Within GFN1-xTB (tight binding), AuAg6 (R-3m) (at 7.5 GPa) is found to have a volume of 18 Å³/atom. Cd₄HgS₄Te (Cm, no. 8) (-1.6% biaxial strain in the (001) plane) was studied in HSE06 hybrid DFT, where its lattice constant a equals 13.90 Å, its lattice constant b equals 4.202 Å, its lattice constant c equals 10.48 Å, its density equals 5.576 g/cm³, its mean distance to the nearest neighbour equals 2.570 Å and its shortest distance from S to its first shell of neighbours equals 2.538 Å. K₂VCl₅Br (I4mm, no. 107) (on the lattice of Tl2VCl5Br) was studied in r2SCAN meta-GGA, where its density of states within about 0.2 eV of the Fermi level equals 0.514 states/eV per atom, its spin polarisation near the Fermi level equals 100 % and its largest spin moment on one atom equals 1.106 μB. Within HSEsol, V₈CrMo₃ (C2/m, no. 12) is found to have a density of states within about 0.4 eV of the Fermi level of 0.862 states/eV per atom.